Simulation summary

formula & symmetry & theory & result \\
\hline
MgNiZn & Imma, #74 & r2SCAN meta-GGA & elastic constant C44 66.3 GPa; elastic constant C55 58.0 GPa; elastic constant C66 41.6 GPa \\
Ta₅Nb₂Pt & C2/m, #12 & r2SCAN meta-GGA & elastic constant C46 -3.1 GPa \\